DFT results

Crystal & Symmetry & Case & Method & Defect formation energy [eV] \\
\hline
In1 Mg1 N1 Sc2 & P4/mmm & neutral indium-on-scandium antisite defect, 30-atom cell, from the pure elements & DFT (PBEsol) & 2.87 \\